Simulation summary

Within RPBE, bcc W is found to have a density of states within about 0.2 eV of the Fermi level of 0.441 states/eV per atom and a mean Fermi velocity of 8.168 10⁵ m/s.

tetragonal TiSiO4 (I-4m2) was studied in MACE-MPA-0 (machine-learned potential), where its lowest optical phonon at the zone centre (negative if imaginary) equals -58.01 cm⁻¹.